Simulation summary

[CCSD(T)//ωB97X-D3(BJ)] gaseous TaCl2(OEt), name: dichloro(ethoxo)tantalum (remark: not checked against measurements): IE_v = 6.96 eV, adiabatic IE = 6.86 eV, EA (vertical) = 0.54 eV, adiabatic electron affinity (AEA) = 0.78 eV, vertical detachment energy of the anion = 1.20 eV
[PBE0-D3(BJ)//ωB97X-D3(BJ)] gaseous GaBr3(CO), name: tribromo(carbonyl)gallium (remark: not checked against measurements): IE_v = 10.11 eV, adiabatic IE = 9.79 eV, EA (vertical) = 0.52 eV, adiabatic electron affinity (AEA) = 2.09 eV, vertical detachment energy of the anion = 3.18 eV
[r2SCAN-D4//ωB97X-D3(BJ)] gaseous BCl2(NHtBu), name: (tert-butylamino)dichloroborane (remark: this method's mean absolute error is over its lab check's limit): IE_v = 9.41 eV
[B2GP-PLYP-D3(BJ)//ωB97X-D3(BJ)] gaseous RuO(OH)2, name: dihydroxooxoruthenium (remark: not checked against measurements; a ground state's spin is unsure; spin-contaminated): IE_v = 10.09 eV, adiabatic IE = 9.36 eV
[PBE0-D3(BJ)//ωB97X-D3(BJ)] gaseous GaHFCl, name: chlorofluorohydridogallium: IE_v = 11.84 eV
[r2SCAN-D4//ωB97X-D3(BJ)] gaseous V(O)H3, name: trihydridooxovanadium (remark: not checked against measurements): IE_v = 11.71 eV, EA (vertical) = 1.57 eV, adiabatic electron affinity (AEA) = 2.14 eV, vertical detachment energy of the anion = 2.42 eV
[B2GP-PLYP-D3(BJ)//ωB97X-D3(BJ)] gaseous VF, name: vanadium monofluoride (remark: not checked against measurements): IE_v = 7.35 eV, adiabatic IE = 7.30 eV, EA (vertical) = 0.87 eV, adiabatic electron affinity (AEA) = 0.90 eV, vertical detachment energy of the anion = 0.93 eV
[B2GP-PLYP-D3(BJ)//ωB97X-D3(BJ)] gaseous Ga(OH), name: hydroxogallium (remark: not checked against measurements): IE_v = 9.67 eV, adiabatic IE = 9.57 eV
[ωB97M-V//ωB97X-D3(BJ)] gaseous GeBrI2, name: bromodiiodogermyl radical (remark: not checked against measurements): IE_v = 8.55 eV, adiabatic IE = 7.79 eV, adiabatic electron affinity (AEA) = 3.83 eV
[r2SCAN-D4//ωB97X-D3(BJ)] gaseous SiOBr, name: bromooxosilicon (remark: not checked against measurements): IE_v = 10.02 eV, EA (vertical) = 2.44 eV, adiabatic electron affinity (AEA) = 3.02 eV, vertical detachment energy of the anion = 3.48 eV
[B2GP-PLYP-D3(BJ)//ωB97X-D3(BJ)] gaseous HfS, name: hafnium monosulfide (remark: not checked against measurements): IE_v = 7.51 eV, adiabatic IE = 7.51 eV
[B2GP-PLYP-D3(BJ)//ωB97X-D3(BJ)] gaseous BMe(OH2), name: aqua(methyl)boron (remark: not checked against measurements): IE_v = 9.17 eV, adiabatic IE = 6.32 eV